DFT results

Ti₂ScB₄C in No. 166 | DFT-PBEsol | formation energy -0.99 eV per atom
Ga₄Ni₃Na₆K₂ in No. 164 | r²SCAN+rVV10 | formation energy -0.15 eV per atom
YbGa4 in C2/m | DFT-r2SCAN | formation energy -0.43 eV per atom
KGeTaS₅ in No. 1 | r²SCAN+rVV10 | formation energy -0.99 eV per atom
berlinite (AlPO₄) | DFT-r2SCAN | formation energy -2.87 eV per atom; vs expt.: formation enthalpy = -1734 kJ/mol, or -2.995 eV/atom (hexagonal, 298.15 K)
BeB2C2 in I4/mcm | DFT-PBE | formation energy 0.25 eV per atom
ordered Rb₀.₅Na₀.₅NbO₃ in No. 38 | DFT-r2SCAN | formation energy -2.71 eV per atom
TiNiSb in F-43m | DFT-r2SCAN | formation energy -0.56 eV per atom
inverse spinel Mg2SnO4 in Imma | DFT-r2SCAN | formation energy -2.50 eV per atom
Be₅Ir₃Si in No. 107 | DFT-r2SCAN | formation energy -0.55 eV per atom
NO₂AgF₄ in No. 87 | r²SCAN+rVV10 | formation energy -0.79 eV per atom
Li₈B₁₈O in No. 12 | DFT-r2SCAN | formation energy -0.46 eV per atom
B2 ZrRu in Pm-3m | DFT-r2SCAN | formation energy -0.72 eV per atom; vs expt.: formation enthalpy = -0.79 eV/atom (calorimetry)
BiNaO₂ in No. 166 | DFT-r2SCAN | formation energy -1.36 eV per atom
InThTe in P4/nmm | DFT-r2SCAN | formation energy -0.96 eV per atom
La4Pd12Sb in Im-3m, no spin | DFT-r2SCAN | formation energy -0.86 eV per atom
SnTlS in No. 164 | r²SCAN+rVV10 | formation energy -0.27 eV per atom
Li2VCl6 in P-31m | DFT-r2SCAN | formation energy -1.63 eV per atom
CdAu₅ in No. 189 | DFT-r2SCAN | formation energy -0.10 eV per atom
GePoO4 in I41/amd | DFT-r2SCAN | formation energy -1.42 eV per atom
Al₅W in No. 182 | DFT-r2SCAN | formation energy -0.18 eV per atom
spinel In₂MgSe₄ | DFT-r2SCAN | formation energy -0.91 eV per atom
NbS in No. 187 | DFT-r2SCAN | formation energy -1.08 eV per atom
Zr₂B₂S in No. 187 | DFT-r2SCAN | formation energy -1.35 eV per atom
Rb₂S₃ in No. 36 | r²SCAN+rVV10 | formation energy -0.98 eV per atom
AgCNO in Cmcm | r²SCAN+rVV10 | formation energy 0.37 eV per atom
ZrSeS in P3m1 | r²SCAN+rVV10 | formation energy -1.68 eV per atom
BaIn2Ga2 in I4/mmm | DFT-r2SCAN | formation energy -0.51 eV per atom
Ag₅PS₄Cl₂ in No. 38 | r²SCAN+rVV10 | formation energy -0.40 eV per atom
Al₂LiSe₃I in No. 8 | DFT-PBEsol | formation energy -0.91 eV per atom
RbH in No. 63 | DFT-r2SCAN | formation energy -0.22 eV per atom; vs expt.: RbH (rock-salt, Fm-3m): formation enthalpy = -13 kcal/mol, or -0.282 eV/atom
CNCl in No. 59 | rev-vdW-DF2 | formation energy 0.31 eV per atom